Computed values

formula; system; method; remark; preferred charge state for Fermi level at VBM (β-Ga₂O₃) [e]; most stable charge state q with Fermi level at the conduction-band minimum of β-Ga₂O₃ [e]
W on Ga's site near the interface of amorphous SiO2 on β-Ga2O3(-201); 2.6 Å into the β-Ga2O3 from interface 1; HISS; "one site in one model; shallow levels aren't counted"; 3; 0.00
interstitial O near the interface of non-crystalline Al₂O₃ on β-Ga₂O₃(-201); 3.3 Å into the amorphous Al2O3 from interface 1, bonded to 3 Al at charge +2, bonded to 3 Al + 1 Ga at charge -2; TASK; "one site in one model; shallow levels aren't counted; probably a metastable form; the defect moves or rebonds away from this site; its depth differs with its charge"; 1; -2